[PBEsol] a single Mg adatom at a B step (with a triangular microfacet) of Rh(111): distance to the nearest Rh atom (at the step's foot) = 2.65 Å, Bader charge (at the step's foot) = 1.36 e, magnitude of its Hirshfeld spin moment (at the step's foot) = 0.00 μB
[r2SCAN+rVV10] a single W adatom on one layer of pseudomorphic Rh on Ir(111) (remark: the program warned about an electronic state; the added element's arrangement is assumed): distance to the nearest Rh atom (at its lowest site) = 2.28 Å, height above the clean surface's outermost atom (at its lowest site) = 1.64 Å, Bader charge (at its lowest site) = 0.76 e, magnitude of its Hirshfeld spin moment (at its lowest site) = 0.00 μB, energy in the hcp hollow less that in the fcc hollow = -0.259 eV